| formula | space group | method | result |
|---|---|---|---|
| PdSrTe | P6_3/mmc | r²SCAN+rVV10 | elastic constant C11 129 GPa; elastic constant C12 74.2 GPa; elastic constant C13 29.7 GPa; elastic constant C33 73.8 GPa; elastic constant C44 26.5 GPa |
| FeCeSi | P4/nmm | r2SCAN | elastic constant C11 135 GPa; elastic constant C12 14.2 GPa; elastic constant C13 29.8 GPa; elastic constant C33 103 GPa; elastic constant C44 17.7 GPa; elastic constant C66 87.5 GPa |